Calculated properties

crystal  system  method  remark  result
Ir(111) slab with a p(2×2) array of O adatoms in threefold fcc positions (¼ monolayer)  surface Ir atom (bonded to 9 Ir, and to Al of the adsorbate; 1.3 Å below the adsorbate-free surface's top heavy atom) beside reacted AlEt3 (split into C4H10Al (on Ir and O) and C2H5 (on O)), coverage 0.98 × 10¹⁴ cm⁻²  r2SCAN ΔSCF on r2SCAN+rVV10 geometries  its lab check passed, but had no case like this; other products may be lower  iridium 4f7/2 electron binding energy below the Fermi level after calibration against a single experimental peak 60.42 eV; ΔEB(Ir 4f7/2) relative to the substrate line -0.39 eV; Ir 4f7/2 XPS shift due to initial-state effects, measured from the substrate's own peak -0.49 eV; relaxation contribution to the Ir 4f7/2 chemical shift with respect to the substrate peak 0.10 eV
bixbyite Y2O3  niobium at the yttrium position, Wyckoff 8a site, 6-fold coordinated by O, mean neighbour distance 2.28 Å  DD-RSH-CAM  -  full width at half maximum of the emission band at 300 K for hole capture at charge +1 0.74 eV
β-phase Si3N4(0001) with 6.0 nm⁻² NH2 and 6.0 nm⁻² NH, with 6.0 nm⁻² NH2 exchanged for F  reaction NH2(surface) + 1/2 F2(g) → F(surface) + 1/2 N2(g) + H2(g), 1.50 nm^2 surface supercell  RPBE//r2SCAN+rVV10  not checked against measurements  mean differential reaction energy over the range from zero to this coverage -2.98 eV
AlH(CH3)2Br* → AlH(CH3)2* + Br* on Al/Sc-terminated Al3Sc(111)  -  RPBE//rev-vdW-DF2  no saddle, as the path falls straight to the products  energy barrier of the proposed pathway from the adsorbed reactant 0.12 eV
α-cristobalite SiO2(101) with 4.9 single silanols per nm²  band of the Si-C stretch of CH3 bonded to Si (mixed with the skeletal bend at Si bonded to C, two N and O; one mode per cell) at the reacting site after the step O-H* + SiMe2(NMe2)2 → O-SiMe(NMe2)2* + CH4, 1.6 nm² cell  r2SCAN+rVV10  not checked against measurements; the product may have lower forms  out-of-plane IR intensity per cell 0.1 km/mol
(40-41) twin grain boundary in WC-structured WC  -  r²SCAN  not checked against measurements; a lower structure may exist  work of separation into two free surfaces 4.74 J/m^2
4H-SiC  silicon vacancy, 4H polytype, charge -3, spin 1/2, on the quasi-cubic site of Si, about Cs symmetry, nucleus: C with 4 Si at 1.87 to 1.91 Å, 3.15 Å from the atom with the most spin  r2SCAN on HSE06 geometries  -  N↑ − N↓ in the atom's Voronoi cell 0.019 electrons
CH2CH* → C2H2* + H* on Al/Co-terminated CoAl(110)  -  r2SCAN+rVV10//rev-vdW-DF2  not checked against measurements; the slab's lower magnetic state isn't used  surface reaction energy ΔE, each adsorbate in its own cell -0.98 eV
bare (110) face of RuAl  Ta atom (bonded to 5 Cl, and to Al of the surface) of intact adsorbed TaCl5, coverage 1.00 × 10¹⁴ cm⁻²  r2SCAN+rVV10  at best metastable, as a reacted form is lower  distance from Ta to its nearest bonded Cl neighbour 2.37 Å; longest Ta-Cl bond distance 2.42 Å; tantalum–aluminum bond distance to the surface 2.62 Å; vertical offset Δz from the highest non-H atom of the pre-adsorption surface 2.3 Å
crystalline InGaZnO4 (R3m) at a substitutional Ge doping level of 1.4×10²¹/cm³ (Ga-site fraction 11.1%)  non-SOC calculation, crystal with distinct Ga and Zn layers, ordered array of charge-neutral dopants, undoped lattice constants from r2SCAN  HSE06 on r2SCAN geometries  this method missed its lab check  calculated ΔEg on doping (host-like band edges) -0.211 eV
Nb(110) with 7.3 F/nm² on the terrace  etch step *NbF2 + *F → NbF3(g) (the Nb is an adatom, and takes F from the terrace), 1.23 nm^2 surface supercell  r2SCAN+rVV10  not checked against measurements  ΔE to the adsorbed final state, prior to desorption 0.72 eV
aqueous equilibrium [Ce(H2O)8]³⁺ + C3H2O4²⁻ ⇌ [Ce(C3H2O4)(H2O)8]⁺  ligand, in any protonation state: malonate  ωB97M-V/C-PCM//B3LYP-D4 with no outer waters  the same calculation in ωB97M-V/SMD missed its lab check  common logarithm of the equilibrium binding constant at 25 °C 24.4
amorphous Al2O3 film surface with an areal OH density of 7.2/nm²  MoCl5 adsorbed on a full inhibitor layer of (dimethylamino)trimethylsilane (bound by SiMe3(NMe2) + H* → SiC3H9* + C2H7N; 2.7 per nm²), less one molecule per cell,, simulation cell cross-section 1.11 nm²  transition-state theory on rev-vdW-DF2//r2SCAN+rVV10  not checked against measurements; one patch of a glass that a learned potential made; the slab has a lower form; with estimated vibrations  molecular desorption activation energy from the local Arrhenius slope at 400 °C 1.23 eV; log10 of the first-order rate constant for molecular desorption in s⁻¹ at 250 °C 5.2; log10 of the first-order rate constant for molecular desorption in s⁻¹ at 400 °C 7.9; log10 of the first-order rate constant for molecular desorption in s⁻¹ at 550 °C 9.6
amorphous oxide with a metal composition of In:Ga:Zn = 1:2:1  O atom (neighbours Ga at 1.83 Å (which has 4 O), Ga at 1.89 Å (4 O), Zn at 1.92 Å (4 O); 2.41 Å from the defect) at an O vacancy (charge 0; the missing O was bonded to 3 Ga; nearest metals Ga at 1.5 Å, Ga at 1.7 Å, Ga at 2.6 Å, Ga at 3.4 Å and Zn at 3.4 Å)  r2SCAN with half a core hole  such values missed their lab check; a learned potential made the glass  O K-edge onset energy relative to that of the same atom in the defect-free cell 0.14 eV; O K-edge XAS centroid shift vs. the same atom in the defect-free structure -0.29 eV
monoclinic HfO2  carbon interstitial, charge +4, atom: Hf with 7 O at 2.06 to 2.27 Å and 1 C at 2.66 Å, 2.7 Å from the defect  r²SCAN  -  ground-state Bader charge of Hf 2.64 e; Bader charge difference Δq of Hf (defective minus pristine crystal) -0.01 e
coherent epitaxial film of Al0.25Ga0.75N on the (0001) surface of GaN  Al atom (bonded to 4 N at 1.83 to 2.29 Å; 2.7 Å from the defect's centre; 1.7 Å into the Al0.25Ga0.75N from the interface at the N face (000-1) of GaN) at an N vacancy (charge +3; 0.9 Å into the GaN from the interface at the N face (000-1) of GaN) in a stack  PBEsol ΔSCF on HSE06 geometries  atoms' shifts narrowly missed their lab check; one small model of the interface; the alloy is an ordered stand-in; the frozen core made Al's shifts 12% off in test molecules  Al 2p core-level shift relative to the mean binding energy inside defect-free Al0.25Ga0.75N 1.43 eV; ΔE_init(Al 2p) relative to the mean binding energy inside defect-free Al0.25Ga0.75N 1.46 eV; final-state contribution to the Al 2p binding-energy shift relative to the mean line inside defect-free Al0.25Ga0.75N -0.03 eV